Computed values

harmonic transition-state theory on optB88-vdW//rev-vdW-DF2 run on reaction Rh(acac)(cod)* + O* → Rh(CH3C(O)CHC(CH2)O)(cod)* + OH* on Rh(100), acac: acetylacetonate, cod: 1,5-cyclooctadiene (remark: the same calculation in rev-vdW-DF2 missed its lab check on barriers; a bond is so stretched that an adsorbate may be little more than its pieces) finished: base-10 logarithm of the per-site reverse rate constant in s⁻¹ at 300 °C and unit coverages = 1.3
r2SCAN meta-GGA run on a-GaZnO (Ga:Zn = 1:5), O atom (bonded to 1 Ga and 3 Zn; to 3 Zn without the defect; 2.90 Å from the defect) at interstitial H (charge -1; as H on metal; nearest metals Zn at 1.7 Å, Zn at 1.8 Å, Zn at 2.9 Å, Zn at 3.0 Å and Ga at 3.1 Å) (remark: not checked against measurements; a learned potential made the glass; usually not the lowest form at this charge; without the cell's charged background, about 0.2 eV higher per unit of positive charge; with the core hole its sign may differ) finished: O 1s binding energy shift in the initial-state approximation, relative to the O mean in the pristine film = 0.05 eV, initial-state contribution to the O 1s binding energy shift, referenced to the same atom with no defect present = 0.24 eV
r2SCAN meta-GGA run on tetragonal SrTiO3 (I4/mcm), vacancy of Ti, net spin 0 μB at charge 0 and 1 μB at charge -1, in a metastable form at charge 0 (remark: a lower electronic state was found; one charge is never the lowest (negative U); one charge would lose its carrier to a band; depends on the cell's size; may include a distortion of the host itself; such barriers missed their lab check, and real ones can be far lower) finished: Marcus barrier for conduction-band electron capture by the 0 charge state = 2.40 eV, classical barrier for hole capture at charge state -1 (configuration-coordinate diagram) = 0.39 eV, Marcus activation energy for hole capture by the defect in charge state -1 = 0.38 eV
DD-PBE0 on HSE06 geometries run on hexagonal lanthana (P-3m1, No. 164), point defect Cu_{La}, charge +1, spin 1/2, about C1 symmetry, nucleus: Cu with 4 O at 1.84 to 1.88 Å and 2 La at 3.21 Å, part of the defect, 3.65 Å from the atom with the most spin (remark: transition-metal guests' couplings missed their lab check; a lower, rearranged state exists) finished: A_iso(⁶³Cu) = -0.90 MHz, anisotropic part (A∥ − A_iso)/2 of the ⁶³Cu hyperfine interaction = 0.92 MHz
r2SCAN+rVV10 run on bare Co(0001), surface Co atom (bonded to 9 Co, and to Cl and W of the adsorbate; 0.2 Å above the adsorbate-free surface's top heavy atom; one of 3 alike) beside intact adsorbed WCl5, coverage 1.19 per nm² finished: shortest Co–Co bond length = 2.44 Å, max. Co-Co bond distance = 2.52 Å, interatomic distance of the Co-Cl bond (substrate to adsorbate) = 2.32 Å, interatomic distance of the Co-W bond (substrate to adsorbate) = 2.82 Å
r2SCAN+rVV10 run on ZnF2 (110), reaction Zn* + F* + Hdmae(g) → Zn(dmae)* + HF(g) (dmae = 2-dimethylaminoethoxide) at a top Zn atom (originally bonded to 5 F), in-plane supercell area: 1.65 nm2 (remark: not checked against measurements) finished: reaction energy of ligand uptake = -1.21 eV
r2SCAN+rVV10 run on B1 lead(II) sulfide, point defect Mo_{Pb} (remark: the spin is unsure) finished: number of unpaired electrons (q = +4) = 0.0, number of unpaired electrons (q = +3) = 1, number of unpaired electrons (q = +2) = 2, number of unpaired electrons (q = +1) = 3, m_loc(Mo), q = +3, PAW-sphere projection = 1.41 μB, m_loc(Mo), q = +2, PAW-sphere projection = 1.93 μB
HSE06 on r2SCAN geometries run on Ge_i in amorphous In2O3, EF halfway between the valence and conduction band edges (remark: not checked against measurements; a learned potential made the glass; the cell was lower at charge +3, which isn't counted) finished: ground-state charge state = 4 e
HSE06 hybrid DFT run on gallium nitride, Ca_{Ga}–Fe_{Ga} complex, global-minimum configuration found for each charge state (remark: not checked against measurements) finished: hydrostatic strain-induced shift in formation energy for charge state q = 0 at ΔV/V = -1.5% = 196 meV, hydrostatic strain-induced shift in formation energy for charge state q = 0 at ΔV/V = +1.5% = -195 meV, formation enthalpy change of the defect in charge state 0 with -2% equibiaxial strain in the (001) plane = 452 meV, formation enthalpy change of the defect in charge state 0 with +2% equibiaxial strain in the (001) plane = -549 meV, change in defect formation energy at -1% strain under uniaxial stress along [100] for charge state 0, most favorable orientation = 78 meV, change in defect formation energy at +1% strain under uniaxial stress along [100] for charge state 0, most favorable orientation = -94 meV
optB88-vdW on rev-vdW-DF2 geometries run on bare rutile SnO2(110), ordered monolayer of the phosphonic acid C11H23O3P (R-PO(OH)2 → RPO3H* + H*, R = undec-10-enyl, H* on a surface anion), 4.66 molecules per nm², 2 per cell (remark: not checked against measurements; sensitive to the slab's thickness; not every molecule is bonded to the surface; protons moved, so the layer isn't quite the equation's product) finished: grafting energy per molecule from the vapour onto the ungrafted surface (favourable when negative) = -3.82 eV
optB88-vdW on rev-vdW-DF2 geometries run on bare monoclinic HfO2(001), ordered monolayer of the carboxylic acid C12H25NO2 (R-COOH → RCOO* + H*, R = 11-aminoundecyl, H* on a surface anion) (remark: this kind of calculation missed its lab check; at one density or more, includes a rearrangement of the surface) finished: packing density with the lower energy per molecule (2.53 vs. 3.79) = 2.53 molecules/nm²
DD-PBE0 on HSE06 geometries run on diamond cubic Si (Fd-3m), Zn on Si's site next to interstitial Cr, charge +1, spin 3/2, about C3v symmetry, nucleus: Si with 4 Si at 2.34 to 2.40 Å and 1 Cr at 2.57 Å, 2.57 Å from the atom with the most spin, mean of 3 alike (remark: may be spin-contaminated; the isotropic part lacks core polarization) finished: ²⁹Si Fermi contact term = 6.50 MHz, A_dip(²⁹Si) (A∥ = A_iso + 2A_dip) = 1.36 MHz
r2SCAN meta-GGA run on Ta (P42/mnm), interstitial Fe (remark: not checked against measurements) finished: E_sol(Fe) vs. bulk Fe = 1.86 eV
LAK on r2SCAN geometries run on a-In–Ga–Zn–O with cation ratio In:Ga:Zn = 3:2:1, In atom (bonded to 6 O; 2.42 Å from the defect) at an O vacancy (charge +2; the missing O was bonded to 3 In; nearest metals In at 2.0 Å, In at 2.3 Å, In at 2.4 Å, Ga at 3.1 Å and Ga at 3.4 Å) (remark: such values missed their lab check, which had only other elements; a learned potential made the glass) finished: ¹¹⁵In quadrupolar coupling constant C_Q = 97 MHz
binary-encounter-Bethe (BEB) theory on Hartree-Fock orbitals with an ωB97M-V threshold run on gaseous MgFCl, name: chlorofluoromagnesium (remark: this method missed its lab check) finished: σ_max (total electron-impact ionization) = 6.44 Å²
RPBE on r2SCAN geometries run on Mg_Ta in a-Ta50N32O18, mean across local environments, one per site (remark: not checked against measurements; a learned potential made the glass; sites were chosen for an easy hop of the host's atom) finished: defect-pair binding energy with a neighbouring V_Ta (positive: attractive, negative: repulsive) = 0.04 eV, Q − Q_self for the vacancy hop, with Ta as the self-diffusing atom (barrier difference less binding) = -1.15 eV
PBEsol on HSE06 geometries run on anatase titanium dioxide, point defect Ni_{Ti}, charge +2, spin 1, about C2 symmetry, nucleus: Ti with 6 O at 1.87 to 2.37 Å, 2.37 Å from the atom with the most spin, mean of 2 alike (remark: hardly checked against measurements for such a metal; a lower, rearranged state exists) finished: isotropic part of the ⁴⁷Ti hyperfine tensor = 0.70 MHz, axial component of the ⁴⁷Ti hyperfine tensor, (A∥ − a_iso)/2 = -0.04 MHz
DFT-LDA run on bilayer of MoSiGeN4 (N-Si-N-Mo-N-Ge-N from the bottom) on WSi2N4 sliding from AbBcBbA BcCaCcB to AbBcBbA CaAbAaC stacking, anion positions in capital letters, lowest plane first, strained to remove the lattice mismatch (remark: not checked against measurements) finished: a-axis lattice constant = 2.905 Å, change in the potential step ΔV = V(vacuum above) − V(vacuum below) = -305.9 mV, 2D switchable OOP polarization (half the absolute change in dipole moment per area) = 1.354 pC/m, sliding barrier (out of AbBcBbA BcCaCcB stacking) = 10.78 meV per unit cell, sliding barrier per area (out of AbBcBbA BcCaCcB stacking) = 1.476 meV/Å², sliding barrier (out of AbBcBbA CaAbAaC stacking) = 10.69 meV per unit cell
GGA-PBEsol run on single indium adatom at an A-type step, with its square microfacet, on Hf(0001) finished: distance to the nearest Hf atom at the step's foot = 2.99 Å, Hirshfeld local magnetic moment magnitude at the bottom of the step = 0.00 μB
HSE06 hybrid DFT run on α-Al2O3 (R-3c), W on Al's site, net spin 0 μB at charge -3 and 1 μB at charge -4 (remark: one charge is never the lowest (negative U); an unsure charge correction; a lower state was found) finished: charge-state transition level (3-/4-) referenced to the VBM = 7.32 eV, charge-state transition level (3-/4-) under the CBM = 0.79 eV
HSE06 hybrid DFT run on ordered In0.125Al0.875N (Cm, No. 8), point defect Na_{Al}, ordered compound, not a random alloy, Wyckoff site 2a, 4 × N at d_avg = 1.91 Å (remark: the host's gap may be too narrow) finished: charge-state transition level (+/0) referenced to the VBM = 0.51 eV, donor ionization energy (+/0) = 4.03 eV, acceptor ionization energy (0/-) = 1.10 eV, charge-state transition level (0/-) under the CBM = 3.44 eV
HSE06 hybrid DFT run on regular Si atom (as a self-trapping site) near the interface of La-doped HfO2/SiO2 on Si(001), 1.6 Å into the amorphous SiO2 from interface 2, the first interface of SiO2 with HfO2, at a site bonded to 4 O (remark: one site in one model; shallow levels aren't counted) finished: equilibrium charge state for any Fermi level position in the Si gap = 0.00 e
HISS run on an O vacancy with added H near the interface of Al2O3 on Ge(001), 0.4 Å into the amorphous Al2O3 from interface 1, the upper (001) face of Ge against Al2O3 (remark: one site in one model; includes a wider rearrangement of the stack; its rebonding leaves an atom further out short of a bond; not checked against measurements) finished: binding energy with respect to atomic H (positive = exothermic binding), q = 0 → 0 = 2.46 eV, binding energy Eb with respect to a free H atom (EF at the Ge CBM, Eb > 0 if bound) = 3.14 eV
LAK ΔSCF on r2SCAN geometries run on a-In–Ga–Zn–O with cation ratio In:Ga:Zn = 2:3:1, O atom (neighbours Ga at 1.90 Å (which has 3 O), In at 2.15 Å (6 O), In at 2.20 Å (5 O); 3.25 Å from the defect) at an O vacancy (charge 0; the missing O was bonded to 2 Ga and 1 Zn; nearest metals Ga at 1.6 Å, Ga at 1.7 Å, Zn at 2.7 Å, Ga at 3.4 Å and Zn at 3.5 Å) (remark: not checked against measurements; a learned potential made the glass) finished: O 1s BE shift vs. mean O BE of the defect-free film = -0.69 eV